Simulation summary

Compound  System  Method  Remark  C_Q (e²qQ/h) of ⁷¹Ga [MHz]  Electric field gradient asymmetry parameter
amorphous InGaZnO4  Ga atom (bonded to 4 O; 2.77 Å from the defect) at an O vacancy holding one H (charge +1; as H on metal; the missing O was bonded to 1 In, 2 Ga and 1 Zn; nearest metals Ga at 1.9 Å, Zn at 2.1 Å, In at 2.3 Å, Ga at 2.5 Å and Ga at 2.9 Å)  r²SCAN  such values missed their lab check; a learned potential made the glass  14.5  0.30